Computed values

According to B2GP-PLYP-D3(BJ)//ωB97X-D3(BJ), the gas-phase ion-pair formation e⁻ + Zr(CH2tBu)Cl3 → ZrCl3⁻ + CH2tBu⁺ (rearranged) + e⁻ (remark: not checked against measurements; a ground state's spin is unsure; spin-contaminated) has a 0 K thermochemical threshold energy of 8.11 eV. At the PBEsol on HSE06 geometries level, Fe replacing Si (Fe_{Si}) in 4H-carborundum (space group P6_3mc) (4H polytype, charge -1, spin 5/2, on the hexagonal site of Si, about C3v symmetry, nucleus: Si with 4 C at 1.85 to 1.89 Å, 3.09 Å from the atom with the most spin, mean of 3 alike) (remark: the isotropic part lacks core polarization) shows an isotropic HFCC of ²⁹Si of -5.85 MHz and an anisotropic ²⁹Si hyperfine constant b (A∥ = a + 2b) of -0.65 MHz. At the HSE06 on r2SCAN geometries level, a Ga atom (bonded to 5 O; 3.78 Å from the defect) at an O vacancy holding two H (charge +2; as one H on metal and a hydroxyl; the missing O was bonded to 2 In and 1 Ga; nearest metals Ga at 1.8 Å, In at 2.1 Å, In at 3.0 Å, Ga at 3.7 Å and Ga at 3.7 Å) in amorphous InGaZnO4 (remark: such values missed their lab check; a learned potential made the glass) shows a C_Q(⁷¹Ga) of 17.1 MHz. According to r2SCAN+rVV10, the SnS2 (top)/GaSe (bottom) bilayer with antiparallel alignment and AbbA CbA stacking (atomic planes listed from the bottom, A/B/C for anions, layers strained to share one in-plane unit cell) (remark: not checked against measurements) has a stacking energy relative to AbbA BaC of 1.17 meV per unit cell, an interlayer spacing d (between the facing atomic planes) of 3.167 Å, a potential step ΔV (upper minus lower vacuum) of -63.5 mV, an interlayer shear mode (SM) frequency for rigid layers of 16.0 cm^-1, a wavenumber of the rigid-layer breathing mode of 27.4 cm^-1 and an interlayer electron transfer (bottom to top) of 2.06 ×10¹² cm⁻². According to transition-state theory on optB88-vdW//r2SCAN+rVV10, Mo(CO)6 adsorbed on α-cristobalite SiO2(101) surface with 4.9 Cl atoms per nm² (1.63 nm² supercell) (remark: not checked against measurements) has a 150 °C rate constant for desorption as the intact molecule, as log10(k/s⁻¹) of 11.0, a 250 °C rate constant for desorption as the intact molecule, as log10(k/s⁻¹) of 12.1 and a 350 °C rate constant for desorption as the intact molecule, as log10(k/s⁻¹) of 12.9. At the HSE06+rVV10 on r2SCAN+rVV10 geometries level, one ruthenium atom on an unsupported, defect-free monolayer of GaS (remark: the same calculation in r2SCAN+rVV10 missed its lab check; the highest hop lies on one face, not in the crossing) shows a transition-state energy relative to the isolated atom, for passage through the sheet of -1.25 eV. At the r2SCAN+rVV10 level, a free-standing ZrO2 slab (parent phase: tetragonal P42/nmc, orientation: (110), cation layers: 8) (hkl relative to a 3.6 Å × 3.6 Å × 5.2 Å cell, unpassivated) (remark: not checked against measurements; it may have no barrier to the lower form; only metastable) shows an effective coordination number in cation layer 1 from the surface, averaged over both faces of 4.8, an effective coordination number in cation layer 2 from the surface, averaged over both faces of 6.2, an effective coordination number in cation layer 3 from the surface, averaged over both faces of 6.6 and an effective coordination number in cation layer 4 from the surface, averaged over both faces of 6.6. At the RPBE level, a vacant O site near the interface of (001)-oriented monoclinic HfO2 on amorphous SiO2 (1.5 Å into the monoclinic HfO2 from interface 1, total charge 0, reaction: the O vacancy + H2 → 2 H on its cations) (remark: one path at one site in one model; the H2 is bound to the site; not checked against measurements) shows an energy change from the isolated neutral site and gaseous H2 to the final state of -1.07 eV. At the LDA level, TiO2 in the anatase structure with Ti-site substitution of 2 Ce per 8 f.u. (single stress-free SQS cell, P-1, axes as in undistorted anatase, a ≤ b) (remark: not checked against measurements; the anatase cell is partly reconstructed) shows a length of lattice vector a of 3.695 Å, a lattice parameter b of 3.805 Å, a lattice parameter c of 10.508 Å, a V_cell/Z of 36.29 Å3 and a maximum deviation of the cell angles from 90° of 10.3 °. At the transition-state theory on HSE06-D3(BJ)//r2SCAN+rVV10 level, the reaction O-[C3H9Si]* + HfCp2Cl2 → O-Hf(C5H5)2Cl* + [C3H9Si]Cl (HfCp2Cl2 = dichlorobis(cyclopentadienyl)hafnium) at a full inhibitor layer of (dimethylamino)trimethylsilane (bound by SiMe3(NMe2) + H* → SiC3H9* + C2H7N; 2.5 per nm²), less one molecule per cell, on amorphous HfO2 with 6.7 OH per nm² (1.19 nm² cell, gas at 10 Pa) (remark: not checked against measurements; one patch of a glass that a learned potential made; with estimated vibrations) shows a log10(k/s⁻¹) from the adsorbed state at 250 °C of -15.3. At the HSE06 + transition-state theory with a kT/h prefactor level, Si_3≡Si• near SiO2 on Si0.75Ge0.25(001) strained to the Si lattice (0.8 Å into the Si0.75Ge0.25 from interface 2, total charge 0, reaction: Si• + NH3 → Si-NH2 + H) (remark: one path at one site in one model; the bonds that change differ from those named; the released atom ends up bonded, not free; the products have a lower arrangement; not checked against measurements) shows a log10(k_rev/s⁻¹) with zero-point energy correction at 125 °C of 4.5 and a log10(k_rev/s⁻¹) with zero-point energy correction at 400 °C of 8.2. According to ωB97M-V/SMD//B3LYP-D4, the second transition state for Ga–Sb bond cleavage in Ga(OH)2(H2O)-SbH2 (GaSb cluster model) by HF in aqueous solution (3 further explicit waters, etchant at 1 mol/L, a path on which the metal first binds the new group; at this point: Ga-Sb breaks) has a Wiberg bond order (WBO) of the gallium–antimony bond to the leaving group of 0.17, an intrinsic atomic orbital partial charge on the central gallium atom of 1.41 e and an IAO partial charge of the leaving antimony atom of -0.45 e. According to collision theory for hard spheres 5 Å across, the gas-phase reaction MoOF4 + SiH3OSiOSiH3 → MoO(SiF(OSiH3)2)F3 (second reactant: a molecular model of a twofold Si, which is a silylene; surface modeled: silica) (remark: not checked against measurements; no saddle was found, and the real rate may be far lower) has a log10 of the upper-bound bimolecular rate constant in cm³/(molecule·s) at 100 °C (high-pressure limit) of -9.6, a log10 of the upper-bound bimolecular rate constant in cm³/(molecule·s) at 200 °C (high-pressure limit) of -9.5, a log10 of the upper-bound bimolecular rate constant in cm³/(molecule·s) at 300 °C (high-pressure limit) of -9.5 and a log10 of the upper-bound bimolecular rate constant in cm³/(molecule·s) at 400 °C (high-pressure limit) of -9.5. At the binary-encounter-Bethe (BEB) theory on Hartree-Fock orbitals with an ωB97M-V threshold level, gaseous SnS2 (name: tin disulfide) (remark: not checked against measurements) shows a total electron-impact ionization cross section at 10 eV of 0.0980 Å², a total electron-impact ionization cross section at 12 eV of 1.08 Å², a total electron-impact ionization cross section at 15 eV of 3.29 Å², a total electron-impact ionization cross section at 20 eV of 6.29 Å², a total electron-impact ionization cross section at 30 eV of 9.54 Å² and a total electron-impact ionization cross section at 50 eV of 11.4 Å². At the PBEsol + transition-state theory with r2SCAN vibrations level, Al3Y (space group P6_3/mmc) (stoichiometric composition) (remark: the same calculation in r2SCAN missed its lab check on diffusion in compounds; a lower path may exist) shows an Arrhenius activation energy of the basal-plane mass-transport diffusion coefficient of Y (not the tracer coefficient) at 300 °C of 5.42 eV, a lg(D⊥c/(cm²/s)) of Y, net-transport non-tracer diffusivity, T = 100 °C of -69.4, a lg(D⊥c/(cm²/s)) of Y, net-transport non-tracer diffusivity, T = 300 °C of -44.0 and a lg(D⊥c/(cm²/s)) of Y, net-transport non-tracer diffusivity, T = 400 °C of -36.9. According to r2SCAN on HSE06 geometries, a titanium–oxygen divacancy (v_{Ti}–v_{O}) in rutile titania (space group P4_2/mnm) (charge -1, spin 1/2, about C1 symmetry, nucleus: O with 3 Ti at 1.95 to 1.98 Å, 2.45 Å from the atom with the most spin) (remark: this charge is never the stable one; in a test radical the isotropic part was over 25% off the all-electron value) has an isotropic hyperfine interaction with the oxygen-17 nucleus of -28.9 MHz and a ¹⁷O dipolar hyperfine coupling T (A∥ = a_iso + 2T) of -21.4 MHz.